Computed values

| compound | space group | measured | method | result |
|---|---|---|---|---|
| GaCd2CuS4 | I-42m | - | r²SCAN | mean atomic volume 21.8 Å³ per atom |
| praseodymium aluminate(101) slab | I4/mcm | - | r²SCAN | specific surface energy 1.90 J m-2 |
| Sn4RhY4(20-1) slab | C2/m | - | r²SCAN | specific surface energy 0.81 J m-2 |
| rhombohedral aluminium fluoride | - | band gap 11.0 eV (approximate value) | HSE06 | calculated bandgap energy 10.52 eV |